DFT results

Task: estimate the HSE06 hybrid DFT result for a Ga-site vacancy close to the interface of SiO₂ on the polar GaN faces (depth 3.9 Å in GaN, interface 2 = N-polar (0001̄) GaN meeting SiO₂, 4 N nearest neighbours) (remark: one site in one model; not converged with the cell's size; an unsure charge correction; this method missed its lab check).
Answer: effective correlation energy U_eff at charge state -2 0.31 eV

Task: estimate the HSE06 hybrid DFT result for a Si vacancy near the interface between SiO₂ and relaxed Si₀.₂₅Ge₀.₇₅(001) (8.0 Å deep in Si₀.₂₅Ge₀.₇₅ from interface 1, site coordinated by 3 Ge and 1 Si) (remark: one site in one model; includes a wider rearrangement of the stack; not converged with the cell's size; this method missed its lab check).
Answer: effective correlation energy U_eff at charge state -1 0.19 eV, effective correlation energy U_eff at charge state -2 0.48 eV and effective correlation energy U_eff at charge state -3 0.30 eV

Q: What does HSE06 hybrid DFT give for O_i near SiO₂/4H-SiC on the polar (0001) and (0001̄) faces (model 3) (interface 1 of SiO₂ on Si-face 4H-SiC (0001), 5.6 Å into the 4H-SiC, coordinated by 1 C and 2 Si in charge state +2 and by 4 Si in charge state -2) (remark: one site in one model; a charge may be bound only by the small cell; its depth differs with its charge; this method missed its lab check)?
A: The effective correlation energy U_eff at charge state 0 is 3.31 eV and the effective correlation energy U_eff at charge state -1 is -1.83 eV.

Q: What does HSE06 hybrid DFT give for Cu substituting for Ga near the a-Al₂O₃/a-InGaZnO₄ interface (layer: amorphous InGaZnO₄, distance from interface 2: 0.5 Å, bonded atoms: 5 O) (remark: one site in one model)?
A: The effective correlation energy U_eff at charge state -1 is 1.86 eV.

Task: estimate the TASK result for N substituting for O near the a-SiO₂/a-InGaZnO₄ interface (2.5 Å from interface 1 in a-InGaZnO₄, coordinated by 1 Ga, 1 In and 1 Zn) (remark: one site in one model; a nearby site is lower; a lower state of another sort isn't counted; includes a wider rearrangement of the stack; not converged with the cell's size; the same calculation in HSE06 missed its lab check).
Answer: effective correlation energy U_eff at charge state +2 0.69 eV

Task: estimate the TASK result for interstitial O near the interface of HfO₂/SiO₂ on Si(001) (interface 1 (upper (001) face of Si, against SiO₂), 0.8 Å deep in Si, 2 bonded Si neighbours when charged 0, 2 when charged -2) (remark: one site in one model; the defect moves or rebonds away from this site; not converged with the cell's size; its depth differs with its charge; the same calculation in HSE06 missed its lab check).
Answer: effective correlation energy U_eff at charge state -1 -9.10 eV

Task: estimate the TASK result for an As vacancy near the heterointerface of In₀.₅Al₀.₅As grown pseudomorphically on In₀.₅Ga₀.₅As(001) (9.5 Å deep in In₀.₅Ga₀.₅As from interface 2, site coordinated by 2 Ga and 2 In) (remark: one site in one model; the defect moves or rebonds away from this site; not converged with the cell's size; the same calculation in HSE06 missed its lab check).
Answer: effective correlation energy U_eff at charge state -2 -0.16 eV

Q: What does r2SCAN meta-GGA give for Mg on Hf's site near the interface of amorphous HfO2 on amorphous SiO2 (0.2 Å into the amorphous SiO2 from interface 2, at a site bonded to 7 O) (remark: one site in one model; includes a wider rearrangement of the stack; involves a charge at which the stack's own anions bond to each other; not converged with the cell's size; the same calculation in HSE06 missed its lab check)?
A: The effective correlation energy U_eff at charge state -1 is -0.60 eV.

Q: What does HSE06 hybrid DFT give for O vacancy in the vicinity of the a-SiO₂/a-La₂O₃ interface (layer: amorphous La₂O₃, distance from interface 1: 3.1 Å, bonded atoms: 4 La) (remark: one site in one model; a lower structure may be missing; this method missed its lab check)?
A: The effective correlation energy U_eff at charge state +1 is 0.33 eV.